Simulation summary

According to LAK ΔSCF on r²SCAN geometries, a Zn atom (with a share of the trapped electrons; neighbours O at 1.92, 1.97 and 2.11 Å; nearest metal Zn at 2.38 Å; 1.75 Å from the defect) at an O vacancy (charge 0; the missing O was bonded to 4 Zn; nearest metals Zn at 1.6 Å, Zn at 1.7 Å, Zn at 1.9 Å, Zn at 2.4 Å and Zn at 3.1 Å) in amorphous Ga-Zn oxide (Ga:Zn = 1:5) (remark: not checked against measurements; a learned potential made the glass) has a Zn 2p core-level binding energy shift relative to the Zn average in the defect-free film of -0.67 eV.
At the HSE06 ΔSCF on r²SCAN geometries level, a Zn atom (neighbours O at 1.89, 2.00, 2.23 and 2.30 Å; H at 1.74 Å; nearest metal In at 3.11 Å; 1.74 Å from the defect) at an O vacancy holding one H (charge +1; as H on metal; the missing O was bonded to 4 In and 1 Zn; nearest metals Zn at 2.1 Å, In at 2.3 Å, In at 2.3 Å, In at 2.5 Å and In at 2.7 Å) in indium zinc oxide (amorphous, 2 In per 1 Zn) (remark: not checked against measurements; a learned potential made the glass; without the cell's charged background, about 0.2 eV higher per unit of positive charge) shows a Zn 2p core-level binding energy shift relative to the Zn average in the defect-free film of 0.33 eV.
At the r²SCAN ΔSCF level, a Zn atom (with a share of the trapped electrons; neighbours O at 1.98, 2.08 and 2.16 Å; nearest metal Zn at 2.58 Å; 1.58 Å from the defect) at an O vacancy with one H 2.2 Å away (charge -1; as H on metal; the missing O was bonded to 4 Zn; the metals nearest to the vacant site are Zn at 1.6 Å, Zn at 1.6 Å, Zn at 1.9 Å, Zn at 2.3 Å and Zn at 3.4 Å) in indium zinc oxide (amorphous, 1 In per 5 Zn) (remark: not checked against measurements; a learned potential made the glass; it may ionize in a larger cell; metals trap two of the electrons, and in HSE06 such forms are almost never as stable as charge +1; without the cell's charged background, about 0.2 eV higher per unit of positive charge) shows a Zn 2p core-level binding energy shift relative to the Zn average in the defect-free film of 0.25 eV.